Computed values

crystal & space group & system & method & remark & result \\
\hline
an extra Y atom in amorphous Ta39Al14N47 & - & relaxed from the largest voids, mean over sites & DFT-r2SCAN & a learned potential made the glass & QTAIM charge of Y at the saddle point of the hop with the smallest migration barrier 1.88 e; Bader volume of Y at the transition state of the easiest hop 13.8 Å³; magnetic moment of Y at the saddle point of the jump with the lowest migration barrier 0 μB; distance between Y and the closest neighboring atom at the saddle point of the lowest-barrier jump 2.22 Å \\
Ge(111), with one H on each top Ge atom & - & etch step (*Ge)2Ge(OH)2 + H2O(g) → (*Ge)Ge(OH)3 + *GeH (H2O breaking the Ge-Ge back bond; once the site has reacted with 1 H2O), 1.25 nm² cell & RPBE//r2SCAN+rVV10 & not checked against measurements & E_ads of the reactant (negative if bound) -0.24 eV; E(product) − E(separated reactants) 0.64 eV \\
tetragonal (P42/nmc) Hf0.5Zr0.5O2 with Sr on 6.25% of the cation sites and Ta on 12.5% of the cation sites & - & stress-free, one quasi-random Hf13Zr13Ta4Sr2O64 cell & DFT-r2SCAN & the same calculation in r2SCAN+rVV10 missed its lab check; the tetragonal cell is distorted, and is tetragonal only on average & energy referenced to the polar Pca21 structure 7.2 meV per formula unit \\
bare GaAs(110) & - & Cl atom (in Cl3Si; bonded to Si; one of 6 alike) of the adsorbed product of the step Si2Cl6 → SiCl3* + SiCl3* (SiCl3 = trichlorosilyl), coverage 0.74 per nm² & r2SCAN+rVV10 & the product may have lower forms & length of the Cl–Si bond 2.13 Å; z − z(top heavy atom of the adsorbate-free surface) 1.7 Å \\
ZrSi2 & Cmcm & interstitial S atom, another low site, S takes a site of Si and pushes that atom out, S next to 3 Si and 4 Zr, host Si displaced off the lattice sites, 0.42 Å from the nearest ideal Si site & DFT-r2SCAN & not checked against measurements & energy relative to r2SCAN's most stable site (S next to 3 Si and 4 Zr, host Si displaced off the lattice sites), without zero-point energy 0.10 eV \\
indium zinc oxide (amorphous, 2 In per 1 Zn) & - & In atom (with a share of the trapped electrons; neighbours O at 2.08, 2.09, 2.13 and 2.33 Å; nearest metal In at 2.89 Å; 1.95 Å from the defect) at an O vacancy with one H 3.3 Å away (charge -1; as H on metal; the missing O was bonded to 3 In and 1 Zn; the metals nearest to the vacant site are In at 1.8 Å, In at 1.9 Å, In at 2.0 Å, In at 3.4 Å and In at 3.5 Å) & DFT-r2SCAN & not checked against measurements; a learned potential made the glass; metals trap two of the electrons, and in HSE06 such forms are almost never as stable as charge +1; without the cell's charged background, about 0.2 eV higher per unit of positive charge; with the core hole its sign may differ & initial-state In 1s core-level binding energy shift relative to the In average in the defect-free film 0.14 eV; In 1s BE shift (initial state only, same atom, defective minus pristine) 0.43 eV \\
α-cristobalite SiO2(101) surface with 4.9 single silanol groups/nm² & - & reaction O-H* + BCl3 + pyridine → O-BCl2* + pyridine·HCl (first ligand exchange), 1.63 nm² cell & RPBE//r2SCAN+rVV10 & not checked against measurements & binding energy of both co-adsorbed molecules before reaction, negative if bound -0.73 eV; energy of reaction ΔEr (reactants and products both separated) -0.66 eV; energy change on going from infinitely separated reactants to surface-bound products, before any desorb -1.01 eV; desorption energy E_des of the gaseous product 0.34 eV \\
Al(CH3CH(CH2)CH3)2Cl adsorbed on Al/Cu-terminated η2-CuAl(001) (axes b < c < a) & - & - & rev-vdW-DF2 & - & d(Al_ads–Cu_surf), shortest 2.49 Å; shortest bond from adsorbate Al to surface Al 3.10 Å; d(Cl_ads–Al_surf), shortest 2.33 Å; d_Al–C of the adsorbed species 2.00 Å; d_C–C of the adsorbed species 1.53 Å; d_Al–Cl of the adsorbed species 2.41 Å \\
m-Hf0.5Zr0.5O2 (space group P21/c) with substitutional Al at 6.25% of cation sites and Cl at 3.12% of anion sites & - & stress-free, one quasi-random Hf15Zr15Al2O62Cl2 cell & DFT-r2SCAN & not checked against measurements & min(apc, bpc, cpc) 5.149 Å; middle pseudocubic lattice parameter 5.163 Å; max(apc, bpc, cpc) 5.380 Å \\
a 5-layer stack of MoS2 in AbA BcB CaC BcB AbA stacking & - & sites lettered from the bottom, anions in capitals & optB86b-vdW & not checked against measurements; this method probably binds layers somewhat too strongly & interlayer binding energy per unit area per interface 25.23 meV/Å² \\
monoclinic HfO2 & - & Cu–Y complex (Cu_i–Y_Hf), charge -1, spin 1/2, about C1 symmetry, nucleus: O with 4 Hf at 2.10 to 2.32 Å, 2.88 Å from the atom with the most spin & r2SCAN on HSE06 geometries & this charge is never the stable one; in a test radical the isotropic part was over 25% off the all-electron value & ¹⁷O Fermi contact term -19.4 MHz; ¹⁷O anisotropic hfi parameter (A∥ − a)/2 -7.53 MHz \\
ZrHfO4 & Pc & C–C complex (C_O–C_O), polar orthorhombic phase, Hf and Zr in alternate (001) planes, charge -1, spin 1/2, on the O site with 2 Hf and 2 Zr at a mean 2.19 Å and the O site with 2 Hf and 2 Zr at a mean 2.19 Å, about C1 symmetry, nucleus: Hf with 6 O at 2.05 to 2.26 Å and 1 C at 2.33 Å, 3.57 Å from the atom with the most spin & DFT-HSE06 & hardly checked against measurements for such a metal; this charge is never the stable one; the orbital term is left out, and may be large; the isotropic part lacks core polarization & ¹⁷⁷Hf principal hyperfine coupling constant (smallest in magnitude) 65.1 MHz; intermediate-magnitude principal value of the ¹⁷⁷Hf hyperfine tensor 67.8 MHz; hafnium-177 hyperfine interaction tensor eigenvalue farthest from zero 78.3 MHz \\
Ru & P63/mmc & tellurium on a ruthenium site at a coherent twin boundary (CTB) on (10-11) & DFT-r2SCAN & not checked against measurements & segregation energy E_seg at the fault-plane site with the smaller atomic volume, negative if segregation is favourable -0.474 eV \\
indium gallium oxide (amorphous, 2 In per 1 Ga) & - & O atom (bonded to 2 In and 1 Ga; 3.43 Å from the defect) at interstitial H (charge +1; as a hydroxyl; nearest metals In at 2.5 Å, In at 2.6 Å, Ga at 2.6 Å, In at 3.0 Å and In at 3.3 Å) & DFT-r2SCAN & such values missed their lab check; a learned potential made the glass & ¹⁷O quadrupolar coupling constant C_Q 5.43 MHz; asymmetry ηQ of the quadrupole coupling tensor 0.56 \\
zircon (ZrSiO4) & - & H–Al complex (H_i–Al_Si), charge -1, spin 1/2, about C1 symmetry, nucleus: O with 1 Si at 1.60 Å and 2 Zr at 2.19 to 2.20 Å, 2.19 Å from the atom with the most spin & DD-PBE0 on HSE06 geometries & this charge is never the stable one & ¹⁷O Fermi contact term 5.21 MHz; ¹⁷O anisotropic hfi parameter (A∥ − a)/2 -2.18 MHz; site spin magnetisation (Voronoi-cell integration) 0.047 electrons \\
hafnon (HfSiO4) & - & P–La complex (P_Si–La_Hf), charge +1, spin 1/2, about C2v symmetry, nucleus: Si with 4 O at 1.61 to 1.62 Å, 1.62 Å from the atom with the most spin & DD-PBE0 on HSE06 geometries & the isotropic part lacks core polarization & A_iso(²⁹Si) 15.2 MHz; b(²⁹Si) (A∥ = a + 2b) -0.15 MHz \\